Calculated properties

Calculations on Al₂BeTe₄ (Amm2, no. 38) with r2SCAN+rVV10 yield a volume per atom of 29.5 Å3/atom.
With r2SCAN meta-GGA, we obtain for Ir₂Sc₆O (P2₁/c, no. 14) a volume per atom of 18.6 Å3/atom.